Calculated properties

SrBi2O6 [P63/mcm]; r²SCAN; calculated E$_{gap}$: 1.65 eV [observed: SrBi2O6 (P-31m): optical gap 2.0 eV (diffuse reflectance)]
Ca$_6$GaN$_5$ [P6$_3$/mcm], excess electron self-trapped as a small polaron; r²SCAN (remark: no self-trapped carrier was found); stabilisation energy of the self-trapped state: 0.00 eV